Calculated properties

amorphous InGaZnO4, Ga atom (bonded to 4 O; 3.84 Å from the defect) at interstitial H (charge -1; as H on metal; nearest metals In at 1.8 Å, In at 2.0 Å, Ga at 3.0 Å, Ga at 3.0 Å and In at 3.1 Å); DFT (r2SCAN) (remark: not checked against measurements; a learned potential made the glass; usually not the lowest form at this charge; includes a lasting rearrangement of the glass; without the cell's charged background, about 0.2 eV higher per unit of positive charge; with the core hole its sign may differ); Ga 1s BE shift (initial state only) vs. mean Ga BE of the defect-free film: -0.18 eV; initial-state Ga 1s core-level binding energy shift relative to the same atom in the defect-free structure: -0.20 eV